BN (boron nitride), B knock-on, h-BN structure, bonded to 3 N, 192-atom cell, 0 K, r2SCAN+rVV10 lattice parameters, PKA direction [-0.54 -0.46 1 0.4] in four-index notation, 43° off-bond, 0.8 Å impact parameter on the B atom 5.0 Å ahead, individual trajectory, recoil energy 32.6 eV by r²SCAN molecular dynamics → kinetic energy of the primary knock-on atom at 258.31 fs 0.10 eV, kinetic energy of the primary knock-on atom at 384.69 fs 0.11 eV
Si2N2O, recoiling N atom, sinoite structure, axes c < b < a, bonded to 3 Si, 200-atom cell at 0 K, kicked about 3° off [010], 26° from pointing at a bonded neighbour, on a line that passes 0.6 Å from the N atom 2.8 Å ahead, one trajectory after a recoil of 27.1 eV by r²SCAN molecular dynamics → kinetic energy of the primary knock-on atom at 26.37 fs 4.01 eV, kinetic energy of the primary knock-on atom at 39.17 fs 0.91 eV, kinetic energy of the primary knock-on atom at 59.35 fs 0.71 eV, kinetic energy of the primary knock-on atom at 87.25 fs 0.33 eV, kinetic energy of the primary knock-on atom at 131.74 fs 0.20 eV, kinetic energy of the primary knock-on atom at 195.11 fs 0.60 eV
GaP (F-43m), recoiling Ga atom, bonded to 4 P, 144-atom cell at 0 K, kicked along [-1 -0.72 0.65], 11° from pointing at a bonded neighbour, on a line that passes 0.5 Å from the P atom 2.3 Å ahead, one trajectory after a recoil of 17.2 eV by r²SCAN molecular dynamics → kinetic energy of the primary knock-on atom at 650.77 fs 0.36 eV
GaN (gallium(III) nitride) (No. 186), N knock-on, wurtzite, PKA bonded to 4 Ga, 192-atom supercell at 0 K, recoil direction [0.19 0.81 -1 0.17], 14° from the direction to a bonded neighbor, impact parameter 0.5 Å with the Ga atom 1.9 Å ahead, single trajectory at a PKA energy of 20.6 eV by r²SCAN molecular dynamics → kinetic energy of the primary knock-on atom at 291.63 fs 0.29 eV, kinetic energy of the primary knock-on atom at 438.37 fs 0.25 eV
Sb2Te3, recoiling Te atom, tetradymite structure, bonded to 3 Sb, 140-atom cell at 0 K, at r2SCAN+rVV10's lattice, kicked about 3° off the line of one of its bonds, away from that neighbour, 86° from pointing at a bonded neighbour, 122° from the c axis, on a line that passes 1.2 Å from the Te atom 3.7 Å ahead, one trajectory after a recoil of 11.9 eV by r²SCAN molecular dynamics → kinetic energy of the primary knock-on atom at 7.85 fs 11.73 eV, kinetic energy of the primary knock-on atom at 10.52 fs 11.61 eV, kinetic energy of the primary knock-on atom at 15.9 fs 11.31 eV, kinetic energy of the primary knock-on atom at 24.13 fs 10.70 eV, kinetic energy of the primary knock-on atom at 35.54 fs 9.46 eV, kinetic energy of the primary knock-on atom at 51.55 fs 5.75 eV